Simulation summary

Calculations on Bi4Nb10WTcO36 in P-1 with r2SCAN yield a formation energy per atom of -2.5 eV atom⁻¹. With r2SCAN, we obtain for the (10-1) face of Sr2La2Mg2TaSbO12 in P2_1 a γ_surf of 1.5 J/m2. With RPBE, we obtain for the (110) face of LiPdCuSn intermetallic in F-43m a H adsorption energy (RPBE) of -0.04 eV. Calculations on rubidium tin bromide (Rb2SnBr4) in Cmmm with r2SCAN+rVV10 yield a calculated band gap of 2.9 eV. With r2SCAN, we obtain for a neutral S vacancy in BaLaCuS3 in Pnma (S-rich) an E_form of 4.0 eV. With r2SCAN+U, we obtain for Cr2GeSb4O13 in P-1 a formation energy per atom of -1.8 eV atom⁻¹. With r2SCAN, we obtain for the (112) face of Li2CuGeS4 in I-42m a γ_surf of 0.3 J/m2. Calculations on BiSbS3 in Pnma with HSE06+D3 yield a formation energy per atom of -0.4 eV atom⁻¹. With r2SCAN+rVV10, we obtain for KZnHTe in P6_3mc an average volume per atom of 25 Å^3/atom. Calculations on LiVMoO6 in P-1 with r2SCAN yield an average volume per atom of 12 Å^3/atom. With r2SCAN, we obtain for the (130) face of Zr4N5H in I4 a ΔE_ads of undissociated NH3 at the r²SCAN level of -0.93 eV. With r2SCAN, we obtain for ReIr7 intermetallic in Fm-3m a formation energy per atom of -0.1 eV atom⁻¹.